Computed values

compound & space group & case & functional & remark & result \\
\hline
bare NiSi(010), in the setting Pnma, whose b is the shortest axis & - & surface Si atom (bonded to 4 Ni and Si, and to N of the adsorbate; level with the adsorbate-free surface's top heavy atom) beside reacted trisilylamine (split into H7NSi3 (on Ni and Si), H (on Si) and H (on Ni)), coverage 0.89 per nm² & r2SCAN on r2SCAN+rVV10 geometries & the thin slab distorts; the surface is metastable, as it has a lower form; other products may be lower & ground-state QTAIM charge of Si 0.95 e; atoms-in-molecules (AIM) charge on Si with the core vacancy present and its charge counted 0.15 e \\
SnO$_{2}$:F (P42/mnm, 1.56% of O sites, [F] = 8.6×10²⁰ cm⁻³) & - & periodic dopants in charge state q = 0, undoped lattice parameters from r2SCAN, w/o SOC & r²SCAN & not checked against measurements & ΔE$_{V}$ on doping (host-core aligned) -0.031 eV; fraction of spectral weight preserved at the valence band edge 97 %; proportion of the VBM wavefunction residing on F 0.1 %; ΔE$_{C}$ on doping (host-core aligned) -0.082 eV; Bloch spectral weight of the CB edge 99 %; fraction of the conduction band edge state on fluorine 0.4 % \\
amorphous HfO$_{2}$ with 6.7 F atoms/nm² & - & band of the antisymmetric Hf-O stretch of O bonded to three Hf (mixed with the Hf-F stretch of F bonded to Hf; skeletal bend at Hf bonded to F and five O; one mode per cell), 1.2 nm² surface cell & r2SCAN+rVV10 & one small patch, and a learned potential made the glass & ⟨d⟩ of the stretching bonds 1.962 Å; longitudinal interatomic force constant (Cartesian IFC) of the bond 16.5 eV/Å²; participation of the named motion in the band 37 % \\
the gas-phase reaction CoCp(CO)2 + Si(CH3)(OSiH3)3 → Co(CH3)(CO)2 + Si(OSiH3)3(cyclo[CHCHCHCHCH]) & - & second reactant: a molecular model of a methyl; surface modeled: a low-k organosilicate & ωB97M-V//ωB97X-D3(BJ) & not checked against measurements & ΔH$_{TS}$ (298 K, singlet, step 1 of 2, vs. separated reactants) 214.3 kJ/mol \\
zincblende GeSi & F$\bar{4}$3m & $\mathrm{Li_{i}}$ defect, ordered structure, +1 charge state, defect concentration 1×10²⁰ cm⁻³, electron-phonon scattering neglected & PBEsol (partly with r2SCAN force constants) + T-matrix and Boltzmann transport & the same calculation in r2SCAN missed its lab check on dopants that give free carriers; the real, disordered material conducts heat much less well & avg. phonon-defect scattering rate (ΔIFC only, f = 0.5 THz) 0.0011 ns⁻¹; avg. phonon-defect scattering rate (ΔIFC only, f = 1 THz) 0.020 ns⁻¹; avg. phonon-defect scattering rate (ΔIFC only, f = 1.5 THz) 0.14 ns⁻¹; avg. phonon-defect scattering rate (ΔIFC only, f = 2 THz) 1.1 ns⁻¹; avg. phonon-defect scattering rate (ΔIFC only, f = 3 THz) 28 ns⁻¹; avg. phonon-defect scattering rate (ΔIFC only, f = 4 THz) 31 ns⁻¹ \\
beta-Si3N4 & P63/m & interstitial O, charge +1, C1 symmetry & PBEsol at r2SCAN's lattice & - & length of the defect's O-N bond 1.331 Å \\
aqueous Si-N bond scission in Si(NHSiH$_{3}$)$_{2}$(NH$_{2}$)-NH$_{2}$ (a cluster representing silicon nitride) by HF in the presence of H$_{3}$O⁺ & - & reactants plus 3 explicit H2O, preformed etchant complex conc. 1 M, associative mechanism & ωB97M-V/C-PCM//B3LYP-D4 & this method missed its lab check; the change with temperature is unreliable; rough, as its top isn't a saddle; ωB97M-V's Si-N barriers are far below those from measured etch rates & decadic logarithm of the Eyring–Polanyi rate per bond in s⁻¹ at 80 °C with the pre-formed etchant complex at 1 mol dm⁻³ 8.3 \\
cubic Si(210) surface & Fd$\bar{3}$m & 18.2 Å thick slab, relaxed (1×1) surface, cleaved between atomic layers 0.61 Å apart, Si atom 0.83 Å below the topmost atom & r²SCAN & - & outward displacement from the ideal bulk position -0.35 Å; in-plane displacement from the bulk position 0.52 Å; Bader charge -0.21 e; closest Si–Si separation 2.335 Å \\
the gas-phase dissociation HfCpMe → HfCp + CH3 & - & - & CCSD(T)//ωB97X-D3(BJ) & not checked against measurements; spin-contaminated & bond strength (BDE, 0 K) 2.95 eV \\
amorphous SiO$_{2}$ containing one OH for every six silicon atoms (simulated as Si$_{36}$O$_{75}$H$_{6}$) & - & reaction Si-O + HCl → Si-Cl + H-O of one molecule with one Si-O bond, molecule alongside, prior to cleavage of one 1.61 Å bond chosen for its low-lying saddle point, between the attacked Si (bonded to 4 O) and the leaving O (bonded to 2 Si, angle at O 140°) & r2SCAN+rVV10 & the glass is a bond-switching model & distance between the attacked Si and the leaving O 1.61 Å; separation between the Si under attack and the incoming molecule's Cl 3.65 Å; distance between the Cl of the molecule and the transferred H 1.29 Å; interatomic distance between the departing O and the migrating H 4.23 Å \\
amorphous Al$_{2}$O$_{3}$ film surface with an areal OH density of 7.2/nm² & - & reaction AcOH → OAc* + H* (by O-H scission; AcOH = acetic acid), surface cell area 1.11 nm² & ωB97M-V//r2SCAN+rVV10 & r2SCAN+rVV10 missed its lab check on barriers; includes a surface proton's move; one patch of a glass that a learned potential made; the slab has a lower form & E$_{TS}$ − E$_{IS}$, with the adsorbed state as initial state (IS) 0.37 eV \\
gas-phase dissociative ionization e⁻ + NbEtCl4 → NbEtCl3⁺ + Cl + 2 e⁻ & - & - & r2SCAN-D4//ωB97X-D3(BJ) & not checked against measurements & thermochemical onset at 0 K 10.44 eV \\
AlSb & F-43m & coherent twin boundary on (111), a rotation twin, with 2×10²⁰ free electrons per cm³ & r²SCAN & not checked against measurements & planar fault energy 13.0 mJ/m² \\
NbC & Fm-3m & Co migration by the interstitial mechanism & r²SCAN & not checked against measurements; sensitive to the numerical settings & migration barrier in all three dimensions 2.42 eV; solution energy at the highest saddle point, relative to bulk Co 6.22 eV \\
gas-phase reaction InH2(OH) → InH + H2O & - & - & PBE0-D3(BJ) & not checked against measurements & ΔH^‡(298 K), single step 177.9 kJ/mol; single-step entropy of the transition state relative to the reactants at 298 K and 1 bar 7 J/(mol K) \\
tetragonal HfO$_{2}$:Ga,Nb (P42/nmc, 12.5% Ga and 12.5% Nb relative to all cations) & - & relaxed lattice parameters and positions (zero stress), one Hf$_{24}$Ga$_{4}$Nb$_{4}$O$_{64}$ SQS, no configurational averaging & r²SCAN & the same calculation in r2SCAN+rVV10 missed its lab check; the tetragonal cell is distorted, and is tetragonal only on average; the cell is held, and may deform if free; linear only in small fields & ε$_{r}$^S (static, mean) 40.3; smallest principal value of ε$_{r}$^S (static) 17.9; middle principal static relative permittivity at fixed strain 47.8; ε$_{max}$^S (static, largest principal value) 55.2 \\